Simulation summary

BLYP run on Sc4NiIn3 (space group P4/mmm), Pb substituting for In (site 1 of 2), 1 in 12 finished: electronic DOS in a window of about ±0.4 eV centered on the Fermi energy = 0.799 states/eV per atom, max. atomic spin moment ms = 0.001 Bohr magnetons
MACE-MPA-0 (machine-learned potential) run on monoclinic HfZr3Ta2W2Si4 (space group Pm, No. 6) finished: V/N = 17.3 Å³ per atom
GAM run on trigonal ordered In0.375Ga0.625Sb (space group P3m1, No. 156), cadmium on the gallium site (site 1 of 5), 1 out of 15 finished: substitution energy E_sub = 0.54 eV
PET-OMAD-S (machine-learned potential) run on GaAl3N3Sb, neutral antimony monovacancy in a sheet, 32-atom supercell, referenced to the pure elements finished: defect formation enthalpy ΔHf = 0.38 eV
OFR2 run on monoclinic In3Al2N4As (space group Cm, No. 8), boron on the aluminum site (next to 1 N), 1 out of 6 finished: electronic DOS in a window of about ±0.4 eV centered on the Fermi energy = 0.052 states/eV per atom
PBEsol run on VFePt2 (space group Pmmn), (100) surface, 6.4 Å film (remark: doubtful) finished: surface energy = 2.31 J/m2
PBEsol run on monoclinic La-Rh-Pt compound La3Rh2Pt7 (space group C2/m, No. 12), neutral platinum monovacancy (6-fold site), 36-atom supercell, referenced to the pure elements finished: defect formation enthalpy ΔHf = 2.21 eV
r²SCAN+D3(BJ) run on orthorhombic yttrium scandium indium nitride Y2ScInN4 (space group Pmm2, No. 25), (110) surface plane, thickness t = 8.4 Å finished: ionization potential = 3.35 eV
rev-vdW-DF2 run on 1T-SnSe2 (space group P-3m1), Rh substituting for Sn, 1 in 9 (remark: doubtful: it includes the strain energy of another functional's geometry) finished: substitution energy E_sub = -0.18 eV
PET-MAD-S 1.6 (machine-learned potential) run on tetragonal Hf-Pd-Al compound HfPd6Al (space group P4/mmm, No. 123), zirconium on the hafnium site, 1 out of 4 finished: substitution energy E_sub = 0.11 eV
HISS run on tetragonal Ba-Mg-Bi compound BaMg2Bi2 (space group I4/mmm, No. 139), (101) surface plane, thickness t = 13.2 Å finished: calculated min. direct gap = 1.325 eV
MACE-MPA-0 (machine-learned potential) run on monoclinic Zr5Se3S (space group Cm, No. 8) finished: incompressibility = 82 GPa
rVV10 run on 4Hb-TaSe2 (space group P6_3/mmc, No. 194), nitrogen on the selenium site (site 1 of 2), 1 out of 24 finished: substitution energy E_sub = 0.00 eV
r2SCAN run on orthorhombic Ti3Pd2PtGe2Si (space group Amm2, No. 38) finished: V/N = 15.3 Å³ per atom
r2SCAN run on Nb3Te4 (space group P63/m), Zr substituting for Nb, 1 in 12 finished: substitution energy E_sub = -1.13 eV
HSE06 run on orthorhombic calcium platinum hydride CaPtH4 (space group Immm, No. 71), (100) surface plane, thickness t = 7.7 Å finished: electron affinity = 3.39 eV